First-principles data

1. ordered In0.75Ga0.25Bi [P-43m]: PBE density of states within about 0.2 eV of the Fermi level 0.120 states/eV per atom, shear modulus (Hill average) 14.35 GPa, Young's modulus (Hill average) 37.40 GPa, elastic constant C11 44.24 GPa, elastic constant C12 25.31 GPa, elastic constant C44 18.98 GPa
2. Ti [P6/mmm]: r²SCAN density of states within about 0.2 eV of the Fermi level 0.809 states/eV per atom
3. rocksalt BiSe: PBE+D3(BJ) density of states within about 0.2 eV of the Fermi level 0.725 states/eV per atom, mean Fermi velocity 9.815 10⁵ m/s, energy relative to the P-3m1 structure 140.4 meV/atom
4. Ag-In compound AgIn [P4/mmm], (100) in-plane biaxial strain of -1%: PBEsol density of states within about 0.2 eV of the Fermi level 0.333 states/eV per atom, mean Fermi velocity 12.00 10⁵ m/s, energy relative to the unstrained cell 0.262 meV/atom, mean in-plane stress, positive in tension -0.178 GPa
5. Ti-Nb-Co-Al compound TiNbCo4Al2 [Pmm2]: r²SCAN+rVV10 density of states within about 0.2 eV of the Fermi level 0.833 states/eV per atom
6. D022 Ni3V [I4/mmm], external pressure of 4 GPa: PBEsol density of states within about 0.2 eV of the Fermi level 0.674 states/eV per atom, mean Fermi velocity 2.685 10⁵ m/s
7. TaW2Mo3 [Pm], +1.5% uniaxial strain along [100]: PBEsol density of states within about 0.2 eV of the Fermi level 0.446 states/eV per atom, energy relative to the unstrained cell 3.121 meV/atom, uniaxial stress, positive in tension 4.250 GPa
8. HfVCN [R3m], (0001) in-plane biaxial strain of -1.5%: PBEsol density of states within about 0.2 eV of the Fermi level 0.407 states/eV per atom, mean Fermi velocity 4.282 10⁵ m/s, energy relative to the unstrained cell 8.541 meV/atom, mean in-plane stress, positive in tension -9.109 GPa
9. KCuWCl6 [F-43m], on the lattice of KNaWCl6: PBEsol density of states within about 0.2 eV of the Fermi level 0.728 states/eV per atom
10. ruthenium bromide RuBr3 [P6_3/mcm], (0001) in-plane biaxial strain of -1.2%: optB88-vdW density of states within about 0.2 eV of the Fermi level 0.724 states/eV per atom
11. indium aluminum carbide InAl3C3 [P-6m2], uniaxial [0001] strain of +1%: PBE+D3+SOC density of states within about 0.2 eV of the Fermi level 0.268 states/eV per atom
12. ordered Ta0.5Nb0.5Se4 [P422]: LDA density of states within about 0.2 eV of the Fermi level 0.259 states/eV per atom